aqueous species Y(OH)(H2O)7²⁺, eight-coordinate dodecahedral, singlet spin state | ωB97M-V/SMD//B3LYP-D4 with no outer waters | q_IAO(Y): 1.43 e | IAO charge per coordinated H2O (avg.): 0.17 e | IAO fragment charge of the hydroxido ligand: -0.58 e | max q_IAO(H): 0.433 e
aqueous species Y(HO2)(H2O)6²⁺, distorted dodecahedral, singlet, ligand bound by 1 O and 1 OH, protonated at coordinated O; ligand, in any protonation state: peroxide | ωB97M-V/SMD//B3LYP-D4 with no outer waters | q_IAO(Y): 1.48 e | HO2 ligand group charge from intrinsic atomic orbital analysis: -0.54 e | IAO charge per coordinated H2O (avg.): 0.18 e | max q_IAO(H): 0.436 e
aqueous [Y(OH)4(H2O)2]⁻, distorted octahedral, singlet | ωB97M-V/SMD//B3LYP-D4 with no outer waters | q_IAO(Y): 1.35 e | IAO charge per coordinated H2O (avg.): 0.04 e | average IAO charge per hydroxide ligand: -0.61 e | max q_IAO(H): 0.413 e
YF6³⁻ ion in water solution, singlet state, octahedral geometry | ωB97M-V/SMD//B3LYP-D4 with no outer waters | q_IAO(Y): 1.36 e | mean IAO partial charge on the F ligands: -0.73 e